Calculated properties

Cu substituting for Pt in BaPt2 in Fd-3m (1 in 16) was studied in r2SCAN, where its substitution energy equals 1.2 eV.